Simulation summary

[ωB97X-D3(BJ)] gaseous CFBr2I⁺, doublet, cation of: dibromofluoroiodomethane: largest Br-C-F angle = 113 degrees, smallest Br-C-I angle = 90 degrees, largest Br-C-I angle = 115 degrees, F-C-I angle = 111 degrees